α-cristobalite SiO2(101) with a single-silanol density of 4.9 nm⁻², loss peak (mostly the O-H stretch of weakly hydrogen-bonded OH bonded to Si; the 3rd highest in wavenumber of 3 such) in the infrared difference spectrum (after less before, reacting groups only, field normal to the surface, 20 cm-1 line width) of the step O-MoOCl3* + H2O → O-MoOCl2(OH)* + HCl (earlier: MoOCl4 binds at O-H and loses Cl as HCl), cell area 1.6 nm²
functional: r²SCAN+rVV10
remark: such values missed their lab check in r2SCAN+rVV10; the product may have lower forms
vibrational frequency in the harmonic approximation: 3731 cm-1

bare Ru(0001) surface, band of the C-O stretch of CO bonded to Ni and Ru (2 modes per cell) at the reacting site after the step Ni(CO)4 → Ni(CO)3* + CO*, cell area 1.0 nm²
functional: DFT-PBEsol
remark: such values missed their lab check in r2SCAN+rVV10; the product may have lower forms
harmonic freq. (intensity-weighted avg.): 1873 cm-1

HfO2(-111) (monoclinic, hydroxylated, terminal OH 2.3/nm², bridging OH 2.3/nm²), band of the Hf-O stretch of OH bonded to two Hf (mixed with the bend of OH bonded to two Hf; one mode per cell) at the reacting site after the step O-H* + O-Hf(OH)3* → (O)2Hf(OH)2* + H2O (earlier: HfCl4 binds at O-H and loses Cl as HCl, then H2O replaces the grafted group's Cl with OH, releasing HCl (three times)), cell area 1.3 nm²
functional: rev-vdW-DF2
remark: such values missed their lab check in r2SCAN+rVV10; the product may have lower forms
vibrational frequency in the harmonic approximation: 532 cm-1

β-Si3N4(0001) with surface densities of 6.0 nm⁻² for NH2 and 6.0 nm⁻² for NH, band of the antisymmetric N-H stretch of NH2 bonded to Si (one mode per cell) at the reacting site before the step N-H* + N-Hf(NH2)3* → (N)2Hf(NH2)2* + NH3 (earlier: HfCl4 binds at N-H and loses Cl as HCl, then NH3 replaces the grafted group's Cl with NH2, releasing HCl (three times)), cell area 1.5 nm²
functional: r²SCAN+rVV10
remark: such values missed their lab check in r2SCAN+rVV10
vibrational frequency in the harmonic approximation: 3571 cm-1
anharmonic vibrational frequency in the Morse approximation: 3413 cm-1
harmonic vibrational frequency upon H-to-D isotopic substitution: 2630 cm-1

H-saturated Si(100)-2×1 (two H per dimer, one on each Si), band of the C-C stretch of CH2 bonded to C and Si (mixed with the rock of CH3 bonded to C; C-C stretch of CH3 bonded to C; one mode per cell) at the reacting site after the step Si-H* + Si(nPr)(OMe)3 → Si-Si(nPr)(OMe)2* + MeOH, cell area 1.2 nm²
functional: DFT-PBEsol
remark: the product may have lower forms
vibrational frequency in the harmonic approximation: 887 cm-1

wurtzite GaN (P63mc, hexagonal), sulfur–scandium defect pair (S_{N}–Sc_{Ga}), charge +1, C3v symmetry, local vibrational mode: the highest of 2, 2-fold degenerate, in a phonon gap
functional: HSE06 at r²SCAN's lattice
remark: its lab check passed, but had no case like this
vibrational frequency in the harmonic approximation: 396 cm-1